Computed values

- Ru(CH2CHCH2)2(a) → Ru(CH2CHCH2)(CH2CHCH)(a) + H(a) on the Ru(0001) facet: optB88-vdW//rev-vdW-DF2 (remark: the same calculation in rev-vdW-DF2 missed its lab check) activation barrier from the adsorbed reactant 0.30 eV